Simulation summary

According to r²SCAN+rVV10, PdBrF [P2₁, no. 4] has a net magnetic moment μ of 0.00 Bohr magnetons per atom.
At the r²SCAN+rVV10 level, BeBrF [Cmc2₁, no. 36] shows a net magnetic moment μ of 0.00 Bohr magnetons per atom.
According to LDA, LiNi₃Si [R3m, no. 160] has a net magnetic moment μ of 0.00 Bohr magnetons per atom.
According to r²SCAN+rVV10, RbTlTe₂ [I4/mcm, no. 140] has a net magnetic moment μ of 0.00 Bohr magnetons per atom.
At the r²SCAN level, LuPt₂Si₂ [Fmmm, no. 69] shows a net magnetic moment μ of 0.00 Bohr magnetons per atom.
According to r²SCAN+U, Ag₃Cu₃Mn₂O₁₀ [C2/m, no. 12] has a net magnetic moment μ of 0.00 Bohr magnetons per atom.
At the r²SCAN level, CuMoSe2 [Cm] shows a net magnetic moment μ of 0.00 Bohr magnetons per atom.
At the PBE level, KZn4Sb3O12 [R3] shows a net magnetic moment μ of 0.00 Bohr magnetons per atom.
At the r²SCAN+rVV10 level, Tl₂AgGaF₆ [Fm3̄m, no. 225] shows a net magnetic moment μ of 0.00 Bohr magnetons per atom.
According to r²SCAN, ThNi₃Ir₂ [Cmmm, no. 65] has a net magnetic moment μ of 0.00 Bohr magnetons per atom.
At the r²SCAN level, Ca₂YN₂ [P3̄m1, no. 164] shows a net magnetic moment μ of 0.00 Bohr magnetons per atom.
According to HSE06, Be₃(SO₄)₂Cl₂ [C222₁, no. 20] has a net magnetic moment μ of 0.00 Bohr magnetons per atom.
According to r²SCAN, TiVAlN [P-3m1] has a net magnetic moment μ of 0.00 Bohr magnetons per atom.
According to r²SCAN, Sc₂Ir₄PtAlB₂ [P4/mbm, no. 127] has a net magnetic moment μ of 0.00 Bohr magnetons per atom.
At the r²SCAN+rVV10 level, β-Pd₂As shows a net magnetic moment μ of 0.00 Bohr magnetons per atom.
At the r²SCAN+D4 level, Mo₂Te₃S [P1̄, no. 2] shows a net magnetic moment μ of 0.00 Bohr magnetons per atom.